Relaxed structures from a DFT study of interstitial B at the Lomer edge dislocation in C (Fd-3m)

They can include metastable forms and reference structures, such as a clean host or a free molecule. Learned potentials proposed many of the starting structures, and made any amorphous part.

The defect in the dipole's cell (BC560, charge -1, net moment 2 μB), relaxed in r2SCAN:
561
Lattice="12.608 -12.6352 -1.2587 12.6073 12.6352 1.2585 0 0 10.0687" pbc="T T T"
C 12.611 -11.273 0
C 13.983 -10.378 0
C 11.47 -10.338 -0.001
C 12.91 -7.665 -0.001
C 15.45 -7.682 -0.001
C 7.975 -7.573 -0.001
C 10.434 -7.637 -0.001
C 11.686 -6.761 -0.001
C 14.193 -6.766 -0.001
C 16.759 -6.773 -0.001
C 6.723 -6.737 0
C 9.222 -6.745 -0.001
C 5.484 -4.232 0
C 7.963 -4.233 0
C 10.395 -4.134 0
C 12.86 -4.067 0
C 15.415 -4.018 -0.002
C 18.062 -3.965 -0.024
C 20.696 -4.029 0.012
C 6.723 -3.434 0
C 4.315 -3.304 0
C 9.132 -3.305 0
C 11.55 -3.189 0
C 14.049 -3.137 0
C 16.638 -3.051 -0.005
C 19.455 -3.094 -0.009
C 22.067 -3.106 0.007
C 5.923 -0.848 0
C 7.519 -0.848 0
C 0.993 -0.471 0
C 3.501 -0.544 0
C 9.938 -0.544 0
C 12.438 -0.463 0.001
C 14.942 -0.393 0.008
C 23.682 -0.426 0
C 21.102 -0.325 0.001
C 17.397 -0.182 0.038
B 19.372 -2.052 1.236
C 17.697 -1.137 1.241
C 12.471 -12.161 1.258
C 14.068 -9.482 1.258
C 11.56 -9.445 1.258
C 12.868 -8.562 1.258
C 15.416 -8.596 1.258
C 10.397 -8.508 1.257
C 6.724 -5.902 1.258
C 9.223 -5.897 1.258
C 11.685 -5.877 1.258
C 14.193 -5.856 1.257
C 16.762 -5.84 1.255
C 19.344 -5.849 1.259
C 5.472 -5.067 1.258
C 7.976 -5.069 1.258
C 10.434 -5.005 1.258
C 12.906 -4.965 1.258
C 15.449 -4.934 1.257
C 18.051 -4.89 1.254
C 6.722 -2.625 1.258
C 4.38 -2.438 1.258
C 9.064 -2.439 1.258
C 11.457 -2.295 1.259
C 13.957 -2.243 1.26
C 16.552 -2.154 1.257
C 22.112 -2.182 1.26
C 5.638 -1.675 1.258
C 7.806 -1.676 1.258
C 3.32 -1.432 1.258
C 10.122 -1.433 1.259
C 12.587 -1.354 1.259
C 15.107 -1.295 1.26
C 23.539 -1.314 1.26
C 20.925 -1.184 1.256
C 5.17 1.191 1.258
C 8.271 1.19 1.258
C 2.538 1.313 1.258
C 10.9 1.314 1.259
C 13.424 1.375 1.262
C 22.742 1.43 1.257
C 15.874 1.475 1.273
C 18.225 1.688 1.261
C 20.404 1.657 1.253
C 6.722 2.075 1.258
C 3.978 2.188 1.258
C 9.465 2.185 1.259
C 12.062 2.26 1.26
C 14.559 2.322 1.268
C 21.67 2.426 1.255
C 16.964 2.455 1.264
C 19.324 2.62 1.256
C 5.432 4.909 1.258
C 8.023 4.902 1.259
C 10.61 4.943 1.26
C 13.141 4.974 1.26
C 15.613 5.01 1.26
C 18.076 5.067 1.259
C 6.731 5.846 1.259
C 9.313 5.843 1.26
C 11.868 5.864 1.26
C 14.367 5.881 1.259
C 16.83 5.896 1.259
C 15.661 8.503 1.259
C 10.671 8.591 1.264
C 13.202 8.564 1.26
C 14.506 9.445 1.259
C 12.014 9.484 1.26
C 12.61 -11.273 2.516
C 13.983 -10.378 2.517
C 11.471 -10.337 2.518
C 12.91 -7.665 2.516
C 15.45 -7.682 2.516
C 7.975 -7.573 2.517
C 10.434 -7.637 2.517
C 11.685 -6.761 2.517
C 14.192 -6.766 2.516
C 16.758 -6.772 2.516
C 6.723 -6.737 2.517
C 9.223 -6.745 2.517
C 5.484 -4.231 2.517
C 7.963 -4.233 2.517
C 10.396 -4.134 2.517
C 12.862 -4.068 2.517
C 15.413 -4.023 2.516
C 18.031 -3.962 2.523
C 20.654 -3.98 2.525
C 6.723 -3.434 2.517
C 4.314 -3.304 2.517
C 9.133 -3.305 2.517
C 11.552 -3.189 2.517
C 14.056 -3.142 2.517
C 16.645 -3.073 2.514
C 22.027 -3.092 2.516
C 19.339 -3.014 2.54
C 5.923 -0.848 2.517
C 7.52 -0.848 2.517
C 0.988 -0.471 2.517
C 3.5 -0.544 2.517
C 9.942 -0.544 2.517
C 12.449 -0.466 2.518
C 14.975 -0.409 2.519
C 23.671 -0.424 2.517
C 17.565 -0.292 2.512
C 21.077 -0.311 2.512
C 5.002 0.313 2.517
C 8.44 0.312 2.517
C 2.397 0.428 2.517
C 11.042 0.429 2.517
C 13.57 0.484 2.519
C 22.562 0.545 2.521
C 16.072 0.571 2.526
C 18.51 0.849 2.515
C 20.124 0.835 2.514
C 6.723 3 2.517
C 4.045 3.093 2.517
C 9.4 3.089 2.517
C 11.98 3.154 2.518
C 14.477 3.208 2.521
C 16.909 3.315 2.52
C 21.738 3.296 2.515
C 19.328 3.429 2.516
C 5.412 3.975 2.517
C 8.037 3.97 2.517
C 10.641 4.033 2.518
C 13.179 4.08 2.519
C 15.646 4.142 2.519
C 18.087 4.232 2.517
C 20.569 4.226 2.517
C 16.832 6.742 2.517
C 9.316 6.768 2.525
C 11.871 6.77 2.519
C 14.37 6.762 2.518
C 15.622 7.634 2.517
C 8.05 7.706 2.527
C 10.625 7.682 2.521
C 13.153 7.668 2.518
C 14.594 10.339 2.517
C 12.093 10.382 2.518
C 13.458 11.276 2.517
C 12.471 -12.161 3.775
C 14.068 -9.482 3.775
C 11.561 -9.445 3.776
C 12.868 -8.562 3.776
C 15.416 -8.596 3.775
C 10.397 -8.508 3.776
C 6.724 -5.902 3.775
C 9.223 -5.897 3.775
C 11.685 -5.877 3.776
C 14.191 -5.858 3.776
C 16.757 -5.845 3.778
C 19.337 -5.846 3.776
C 5.472 -5.067 3.775
C 7.976 -5.069 3.775
C 10.434 -5.005 3.775
C 12.906 -4.966 3.775
C 15.446 -4.938 3.776
C 18.036 -4.898 3.778
C 6.722 -2.625 3.775
C 4.379 -2.438 3.775
C 9.065 -2.439 3.775
C 11.461 -2.296 3.775
C 13.968 -2.247 3.775
C 16.574 -2.174 3.775
C 22.092 -2.188 3.774
C 19.349 -2.089 3.784
C 5.638 -1.675 3.775
C 7.807 -1.675 3.775
C 3.319 -1.432 3.775
C 10.124 -1.433 3.775
C 12.593 -1.355 3.775
C 15.123 -1.297 3.776
C 23.53 -1.31 3.775
C 17.749 -1.173 3.775
C 20.898 -1.194 3.773
C 5.17 1.191 3.775
C 8.272 1.19 3.775
C 2.537 1.313 3.775
C 10.902 1.313 3.775
C 13.43 1.372 3.775
C 22.742 1.432 3.776
C 15.897 1.454 3.776
C 18.233 1.677 3.774
C 20.409 1.664 3.774
C 6.721 2.076 3.775
C 3.978 2.188 3.775
C 9.465 2.185 3.775
C 12.064 2.259 3.775
C 14.566 2.314 3.776
C 16.973 2.446 3.776
C 21.672 2.43 3.776
C 19.325 2.62 3.776
C 5.431 4.91 3.776
C 8.021 4.904 3.776
C 10.61 4.943 3.777
C 13.14 4.975 3.776
C 15.614 5.01 3.776
C 18.077 5.067 3.775
C 6.728 5.849 3.776
C 9.312 5.845 3.778
C 11.867 5.864 3.776
C 14.366 5.881 3.776
C 16.83 5.896 3.775
C 15.658 8.504 3.775
C 10.653 8.599 3.777
C 13.195 8.566 3.776
C 14.501 9.446 3.776
C 12 9.486 3.776
C 12.611 -11.274 5.033
C 13.983 -10.378 5.034
C 11.47 -10.338 5.034
C 12.91 -7.665 5.034
C 15.449 -7.683 5.035
C 7.975 -7.573 5.034
C 10.434 -7.637 5.034
C 11.685 -6.761 5.034
C 14.192 -6.766 5.035
C 16.756 -6.775 5.035
C 6.723 -6.737 5.034
C 9.222 -6.745 5.034
C 5.484 -4.231 5.034
C 7.963 -4.233 5.034
C 10.396 -4.134 5.034
C 12.862 -4.068 5.034
C 15.412 -4.024 5.035
C 18.026 -3.959 5.042
C 20.667 -3.984 5.032
C 6.723 -3.434 5.034
C 4.314 -3.304 5.034
C 9.133 -3.305 5.034
C 11.553 -3.189 5.034
C 14.056 -3.142 5.034
C 16.644 -3.074 5.037
C 22.032 -3.096 5.03
C 19.35 -2.992 5.045
C 5.923 -0.848 5.034
C 7.52 -0.848 5.034
C 0.988 -0.471 5.033
C 3.499 -0.544 5.034
C 9.942 -0.544 5.034
C 12.449 -0.466 5.033
C 14.974 -0.409 5.031
C 23.67 -0.426 5.033
C 17.575 -0.296 5.033
C 21.059 -0.322 5.033
C 5.002 0.313 5.034
C 8.44 0.312 5.034
C 2.396 0.428 5.034
C 11.042 0.429 5.033
C 13.569 0.485 5.032
C 22.562 0.543 5.034
C 16.068 0.573 5.029
C 20.121 0.834 5.036
C 18.511 0.851 5.035
C 6.722 3 5.034
C 4.044 3.093 5.034
C 9.4 3.089 5.034
C 11.981 3.154 5.033
C 14.477 3.208 5.03
C 16.909 3.315 5.031
C 21.738 3.296 5.035
C 19.328 3.429 5.034
C 5.411 3.975 5.034
C 8.036 3.97 5.034
C 10.642 4.031 5.033
C 13.179 4.08 5.032
C 15.646 4.142 5.032
C 18.087 4.232 5.034
C 20.569 4.226 5.034
C 16.831 6.743 5.034
C 9.311 6.774 5.035
C 11.869 6.772 5.033
C 14.369 6.763 5.033
C 15.621 7.634 5.034
C 8.036 7.723 5.034
C 10.619 7.686 5.033
C 13.151 7.669 5.033
C 14.591 10.339 5.034
C 12.084 10.382 5.033
C 13.454 11.277 5.034
C 12.473 -12.162 6.291
C 14.067 -9.483 6.292
C 11.56 -9.446 6.292
C 12.868 -8.563 6.292
C 15.415 -8.597 6.293
C 10.396 -8.509 6.293
C 6.724 -5.902 6.292
C 9.223 -5.897 6.292
C 11.685 -5.877 6.293
C 14.192 -5.857 6.294
C 19.345 -5.851 6.291
C 16.759 -5.844 6.295
C 5.472 -5.067 6.292
C 7.976 -5.069 6.292
C 10.434 -5.004 6.292
C 12.906 -4.965 6.293
C 15.448 -4.935 6.294
C 18.047 -4.893 6.297
C 6.722 -2.625 6.292
C 4.38 -2.438 6.292
C 9.064 -2.439 6.292
C 11.458 -2.295 6.292
C 13.959 -2.244 6.292
C 16.555 -2.164 6.294
C 22.111 -2.195 6.289
C 19.413 -2.1 6.31
C 5.638 -1.675 6.292
C 7.806 -1.676 6.292
C 3.32 -1.432 6.292
C 10.122 -1.432 6.292
C 12.588 -1.354 6.292
C 15.105 -1.29 6.291
C 23.537 -1.313 6.29
C 20.91 -1.208 6.293
C 17.679 -1.134 6.307
C 5.17 1.191 6.292
C 8.271 1.19 6.292
C 2.537 1.313 6.292
C 10.9 1.314 6.292
C 13.424 1.375 6.289
C 22.741 1.429 6.293
C 15.875 1.475 6.279
C 18.224 1.688 6.29
C 20.404 1.656 6.297
C 6.721 2.075 6.292
C 3.978 2.188 6.292
C 9.465 2.184 6.292
C 12.062 2.259 6.291
C 14.559 2.322 6.284
C 21.669 2.425 6.295
C 16.964 2.455 6.287
C 19.324 2.62 6.294
C 5.43 4.909 6.293
C 8.022 4.902 6.291
C 10.611 4.942 6.29
C 13.141 4.974 6.291
C 15.613 5.01 6.291
C 18.076 5.067 6.292
C 6.728 5.848 6.292
C 9.313 5.843 6.289
C 11.868 5.863 6.29
C 14.366 5.881 6.291
C 16.83 5.896 6.292
C 15.658 8.504 6.292
C 10.656 8.597 6.29
C 13.195 8.565 6.291
C 14.501 9.446 6.292
C 12.001 9.486 6.291
C 11.47 -10.339 7.55
C 20.706 -4.027 7.527
C 19.462 -3.072 7.524
C 22.071 -3.109 7.543
C 12.439 -0.463 7.55
C 14.942 -0.393 7.545
C 23.681 -0.428 7.55
C 17.408 -0.188 7.52
C 13.559 0.487 7.549
C 22.567 0.539 7.549
C 16.026 0.608 7.524
C 18.466 0.869 7.549
C 11.98 3.154 7.55
C 14.476 3.209 7.548
C 16.905 3.318 7.549
C 10.642 4.031 7.549
C 13.179 4.08 7.549
C 15.644 4.144 7.549
C 9.32 6.764 7.542
C 11.873 6.769 7.548
C 14.371 6.762 7.55
C 8.056 7.701 7.54
C 10.627 7.68 7.546
C 13.154 7.668 7.549
C 12.09 10.38 7.549
C 13.457 11.276 7.55
C 12.611 -11.274 7.551
C 13.983 -10.379 7.551
C 12.91 -7.665 7.551
C 15.449 -7.683 7.551
C 7.975 -7.573 7.551
C 10.434 -7.637 7.551
C 11.685 -6.761 7.551
C 14.192 -6.766 7.551
C 16.757 -6.776 7.551
C 6.723 -6.737 7.551
C 9.222 -6.745 7.551
C 5.484 -4.232 7.551
C 7.963 -4.233 7.551
C 10.395 -4.134 7.551
C 12.86 -4.067 7.551
C 15.414 -4.02 7.553
C 18.055 -3.962 7.562
C 6.723 -3.434 7.551
C 4.315 -3.304 7.551
C 9.132 -3.305 7.551
C 11.55 -3.189 7.551
C 14.05 -3.137 7.552
C 16.639 -3.052 7.558
C 5.923 -0.848 7.551
C 7.519 -0.848 7.551
C 0.992 -0.472 7.55
C 3.501 -0.544 7.551
C 9.938 -0.544 7.551
C 21.085 -0.336 7.553
C 5.002 0.313 7.551
C 8.44 0.312 7.551
C 2.397 0.427 7.551
C 11.039 0.429 7.55
C 20.112 0.814 7.557
C 6.723 2.999 7.551
C 4.044 3.092 7.551
C 9.401 3.088 7.55
C 21.736 3.294 7.552
C 19.326 3.43 7.551
C 5.412 3.974 7.551
C 8.037 3.969 7.55
C 18.085 4.233 7.55
C 20.568 4.226 7.551
C 16.832 6.742 7.55
C 15.622 7.634 7.55
C 14.593 10.339 7.55
C 12.473 -12.162 8.81
C 14.068 -9.483 8.809
C 11.56 -9.446 8.809
C 12.868 -8.563 8.809
C 15.416 -8.597 8.809
C 10.396 -8.509 8.809
C 6.724 -5.902 8.81
C 9.223 -5.897 8.81
C 11.685 -5.876 8.809
C 14.193 -5.856 8.809
C 19.348 -5.856 8.808
C 16.761 -5.846 8.807
C 5.472 -5.067 8.81
C 7.976 -5.069 8.81
C 10.434 -5.004 8.81
C 12.906 -4.964 8.81
C 15.449 -4.934 8.81
C 18.049 -4.903 8.807
C 6.722 -2.626 8.81
C 4.382 -2.438 8.81
C 9.063 -2.439 8.81
C 11.451 -2.294 8.81
C 13.936 -2.238 8.81
C 19.703 -2.245 8.798
C 22.197 -2.201 8.81
C 16.473 -2.133 8.812
C 5.638 -1.675 8.81
C 7.805 -1.676 8.81
C 3.322 -1.433 8.81
C 10.119 -1.432 8.81
C 12.578 -1.353 8.81
C 15.072 -1.288 8.81
C 21.044 -1.254 8.81
C 23.569 -1.321 8.809
C 18.808 -1.228 8.815
C 17.45 -0.988 8.815
C 5.17 1.191 8.81
C 8.271 1.19 8.81
C 2.537 1.312 8.81
C 10.899 1.314 8.81
C 13.422 1.376 8.81
C 22.741 1.429 8.808
C 15.871 1.479 8.81
C 18.217 1.694 8.811
C 20.396 1.652 8.81
C 6.722 2.075 8.809
C 3.978 2.188 8.81
C 9.465 2.184 8.809
C 12.061 2.26 8.81
C 14.557 2.322 8.809
C 21.666 2.422 8.809
C 16.959 2.459 8.81
C 19.32 2.621 8.809
C 5.432 4.907 8.809
C 8.024 4.9 8.808
C 10.612 4.941 8.808
C 13.142 4.973 8.809
C 15.613 5.01 8.81
C 18.076 5.067 8.81
C 6.731 5.844 8.808
C 9.315 5.84 8.806
C 11.868 5.863 8.808
C 14.367 5.881 8.809
C 16.829 5.896 8.809
C 15.661 8.503 8.809
C 10.674 8.589 8.804
C 13.203 8.563 8.808
C 14.506 9.445 8.809
C 12.014 9.483 8.807
C 5.002 0.313 10.068
C 8.44 0.312 10.068
C 2.398 0.427 10.068
C 11.039 0.429 10.069
C 13.559 0.486 10.071
C 22.568 0.541 10.064
C 16.027 0.609 10.095
C 20.117 0.815 10.061
C 18.464 0.868 10.07
C 6.723 3 10.068
C 4.045 3.093 10.068
C 9.4 3.089 10.068
C 11.98 3.154 10.069
C 14.476 3.209 10.071
C 16.905 3.318 10.071
C 21.737 3.294 10.067
C 19.326 3.43 10.068
C 5.412 3.974 10.068
C 8.037 3.969 10.068
C 10.641 4.032 10.069
C 13.179 4.08 10.07
C 15.644 4.144 10.07
C 18.085 4.233 10.069
C 20.568 4.226 10.068
C 16.832 6.742 10.068
C 9.321 6.762 10.065
C 11.874 6.769 10.068
C 14.371 6.762 10.068
C 15.622 7.634 10.068
C 8.061 7.694 10.066
C 10.629 7.68 10.068
C 13.155 7.668 10.068
C 14.599 10.339 10.068
C 12.114 10.38 10.068
C 13.466 11.274 10.068
